Simulation summary

Formula	Symmetry	Case	Method	Remark	Result
single Ta atom on freestanding 1H-WSe2 monolayer with two adjacent Se vacancies in the top Se layer	-	-	r2SCAN+rVV10	this method missed its lab check	binding strength at the deepest site, measured from the isolated atom (positive if bound) 6.95 eV; energy of the transition state for crossing the sheet, with the free atom as zero -2.19 eV; E_f at the lowest-energy site (μ_Ta = bulk Ta) 1.35 eV; energy of the penetration transition state referenced to bulk Ta 6.12 eV; energy at the most stable site relative to an adatom on the pristine sheet -4.96 eV; ΔE_TS for passing through the sheet (ref. adatom on pristine sheet) -0.20 eV
Cu	Fm-3m	B-C pair (interstitial B and interstitial C), 108-site supercell, 1.56 Å apart, sharing 2 host neighbours, B beside 6 Cu, C beside 6 Cu	r2SCAN meta-GGA	not checked against measurements; the lone B has another site of nearly the same energy	pair binding energy (positive when binding is favorable) 0.306 eV
one Ni atom on a free-standing trigonal-prismatic (1H) MoSe2 monolayer lacking one Se atom in the upper face and the Se atom directly beneath it	-	-	HSE06+rVV10 on r2SCAN+rVV10 geometries	the same calculation in r2SCAN+rVV10 missed its lab check	binding strength at the deepest site, measured from the isolated atom (positive if bound) 3.19 eV; energy at the most stable site relative to an adatom on the pristine sheet -1.21 eV
one Cr atom on unsupported monolayer h-BN with a hole formed by removing one N and its three neighbours, its 6 rim atoms replaced with O	-	-	RPBE on r2SCAN+rVV10 geometries	the same calculation in r2SCAN+rVV10 missed its lab check	binding strength at the deepest site, measured from the isolated atom (positive if bound) -0.12 eV; energy of the transition state for crossing the sheet, with the free atom as zero 0.92 eV; energy at the most stable site relative to an adatom on the pristine sheet -0.01 eV; ΔE_TS for passing through the sheet (ref. adatom on pristine sheet) 0.79 eV
single Mo atom on freestanding 1H-WSe2 monolayer with two adjacent Se vacancies in the top Se layer	-	-	rev-vdW-DF2 on r2SCAN+rVV10 geometries	the same calculation in r2SCAN+rVV10 missed its lab check	binding strength at the deepest site, measured from the isolated atom (positive if bound) 4.90 eV; energy at the most stable site relative to an adatom on the pristine sheet -4.07 eV
single P atom on a freestanding h-BN monolayer with one B vacancy	-	-	r2SCAN+rVV10	barely checked against measurements	E_bind at the global-minimum site (free-atom reference, bound states positive) 10.57 eV; energy relative to an adatom on the pristine sheet (at its deepest site) -10.43 eV
Ag	Fm-3m	In-Pd pair (In on Ag's site and Pd on Ag's site), 108-site supercell	PBEsol on rescaled r2SCAN geometries	the same calculation in r2SCAN missed its lab check on indium's pairs in Cu and Ag	binding energy of the lowest-energy configuration found (positive = attractive) 0.111 eV
single Li atom on freestanding h-BN monolayer with a 21.8° tilt grain boundary of pentagon-heptagon (5-7) pairs containing N-N bonds	-	-	RPBE on r2SCAN+rVV10 geometries	the same calculation in r2SCAN+rVV10 missed its lab check	binding strength at the deepest site, measured from the isolated atom (positive if bound) 0.99 eV; energy of the transition state for crossing the sheet, with the free atom as zero 1.31 eV; energy at the most stable site relative to an adatom on the pristine sheet -1.05 eV; ΔE_TS for passing through the sheet (ref. adatom on pristine sheet) 1.25 eV
one Mo atom on free-standing nanoporous graphene with a pore made by removing one carbon hexagon, its 6 rim atoms replaced by N	-	-	RPBE on r2SCAN+rVV10 geometries	the same calculation in r2SCAN+rVV10 missed its lab check	binding strength at the deepest site, measured from the isolated atom (positive if bound) 4.47 eV; energy at the most stable site relative to an adatom on the pristine sheet -4.64 eV
Mo	Im-3m	F-O pair (F off-centre on a vacant Mo site and interstitial O), 108-site supercell, 2.87 Å apart, sharing no host neighbours, F beside 5 Mo, O beside 4 Mo	PBEsol on rescaled r2SCAN geometries	not checked against measurements; may include binding to the vacancy beside F; the interaction reaches far, so further shells and periodic images may matter	pair binding energy (positive when binding is favorable) 1.264 eV
Zn adatom on freestanding h-BN monolayer with a one-ring, six-atom pore, 6 rim atoms each bonded to one H	-	-	RPBE on r2SCAN+rVV10 geometries	the same calculation in r2SCAN+rVV10 missed its lab check	binding strength at the deepest site, measured from the isolated atom (positive if bound) -0.12 eV; energy of the transition state for crossing the sheet, with the free atom as zero 1.66 eV; energy at the most stable site relative to an adatom on the pristine sheet 0.02 eV; ΔE_TS for passing through the sheet (ref. adatom on pristine sheet) 1.56 eV
Ni adatom on freestanding pristine 1H-MoS2 monolayer, biaxially stretched by 4%	-	-	RPBE on r2SCAN+rVV10 geometries	the same calculation in r2SCAN+rVV10 missed its lab check	binding strength at the deepest site, measured from the isolated atom (positive if bound) 2.82 eV; energy of the transition state for crossing the sheet, with the free atom as zero -0.51 eV
one Rh atom on free-standing monolayer h-BN with a four-atom hole (one N and its three neighbours) whose 6 rim atoms each carry one H	-	-	HSE06+rVV10 on r2SCAN+rVV10 geometries	the same calculation in r2SCAN+rVV10 missed its lab check	binding strength at the deepest site, measured from the isolated atom (positive if bound) 1.15 eV; energy of the transition state for crossing the sheet, with the free atom as zero -0.56 eV; energy at the most stable site relative to an adatom on the pristine sheet -0.19 eV; ΔE_TS for passing through the sheet (ref. adatom on pristine sheet) 0.40 eV
one cobalt atom on an unsupported 1T-phase HfS2 monolayer with one sulfur vacancy on the upper side	-	-	rev-vdW-DF2 on r2SCAN+rVV10 geometries	the same calculation in r2SCAN+rVV10 missed its lab check	binding strength at the deepest site, measured from the isolated atom (positive if bound) 4.85 eV; energy of the transition state for crossing the sheet, with the free atom as zero -2.83 eV; energy at the most stable site relative to an adatom on the pristine sheet -0.87 eV; ΔE_TS for passing through the sheet (ref. adatom on pristine sheet) 1.15 eV
one Cs atom on a suspended graphene membrane with two adjacent carbon atoms missing	-	-	RPBE on r2SCAN+rVV10 geometries	the same calculation in r2SCAN+rVV10 missed its lab check	binding strength at the deepest site, measured from the isolated atom (positive if bound) 1.95 eV; energy of the transition state for crossing the sheet, with the free atom as zero 6.38 eV; energy at the most stable site relative to an adatom on the pristine sheet -0.85 eV; ΔE_TS for passing through the sheet (ref. adatom on pristine sheet) 7.48 eV
single Ta atom on freestanding monolayer h-BN with one B vacancy	-	-	RPBE on r2SCAN+rVV10 geometries	the same calculation in r2SCAN+rVV10 missed its lab check	binding strength at the deepest site, measured from the isolated atom (positive if bound) 10.98 eV; energy of the transition state for crossing the sheet, with the free atom as zero -9.51 eV; energy at the most stable site relative to an adatom on the pristine sheet -10.88 eV; ΔE_TS for passing through the sheet (ref. adatom on pristine sheet) -9.42 eV
lone Ag atom on free-standing graphene with a triangular tetravacancy (central C and its three neighbours missing) singly H-terminated at its 6 rim sites	-	-	HSE06+rVV10 on r2SCAN+rVV10 geometries	the same calculation in r2SCAN+rVV10 missed its lab check	binding strength at the deepest site, measured from the isolated atom (positive if bound) 0.69 eV; energy of the transition state for crossing the sheet, with the free atom as zero 0.42 eV; energy at the most stable site relative to an adatom on the pristine sheet -0.52 eV; ΔE_TS for passing through the sheet (ref. adatom on pristine sheet) 0.60 eV
one Re atom on free-standing pristine monolayer 1T-ZrS2	-	-	RPBE on r2SCAN+rVV10 geometries	the same calculation in r2SCAN+rVV10 missed its lab check; may not be converged; a second code binds it more weakly	binding strength at the deepest site, measured from the isolated atom (positive if bound) 3.85 eV; energy of the transition state for crossing the sheet, with the free atom as zero -2.34 eV
Mg adatom on a free-standing 1H-MoSe2 monolayer containing a single top-layer Se vacancy	-	-	RPBE on r2SCAN+rVV10 geometries	the same calculation in r2SCAN+rVV10 missed its lab check	binding strength at the deepest site, measured from the isolated atom (positive if bound) 1.14 eV; energy of the transition state for crossing the sheet, with the free atom as zero 3.05 eV; energy at the most stable site relative to an adatom on the pristine sheet -1.13 eV; ΔE_TS for passing through the sheet (ref. adatom on pristine sheet) 3.06 eV
one Pd atom on free-standing pristine graphene, at 2% biaxial tension	-	-	HSE06+rVV10 on r2SCAN+rVV10 geometries	the same calculation in r2SCAN+rVV10 missed its lab check	binding strength at the deepest site, measured from the isolated atom (positive if bound) 1.31 eV; energy of the transition state for crossing the sheet, with the free atom as zero 9.70 eV
Ti adatom on free-standing 1L 1H-MoS2 with a MoS6 nanopore (one Mo and all six S bonded to it absent)	-	-	r2SCAN+rVV10	this method missed its lab check; the empty opening is metastable	binding strength at the deepest site, measured from the isolated atom (positive if bound) 6.88 eV; E_f at the lowest-energy site (μ_Ti = bulk Ti) -2.00 eV; energy at the most stable site relative to an adatom on the pristine sheet -4.43 eV
one Pt atom on free-standing monolayer 1H-MoSe2 with a vacancy of one Mo and three of its Se neighbours (cut from the upper face)	-	-	rev-vdW-DF2 on r2SCAN+rVV10 geometries	the same calculation in r2SCAN+rVV10 missed its lab check	binding strength at the deepest site, measured from the isolated atom (positive if bound) 6.47 eV; energy at the most stable site relative to an adatom on the pristine sheet -3.52 eV
individual Hf atom on a free-standing 1H-WSe2 membrane with a single-atom W vacancy	-	-	RPBE on r2SCAN+rVV10 geometries	the same calculation in r2SCAN+rVV10 missed its lab check	binding strength at the deepest site, measured from the isolated atom (positive if bound) 11.53 eV; energy at the most stable site relative to an adatom on the pristine sheet -10.55 eV
one niobium atom on an unsupported, defect-free monolayer of 1H-WSe2	-	-	rev-vdW-DF2 on r2SCAN+rVV10 geometries	the same calculation in r2SCAN+rVV10 missed its lab check; a lower state that displaces an atom of the sheet isn't counted	binding strength at the deepest site, measured from the isolated atom (positive if bound) 2.53 eV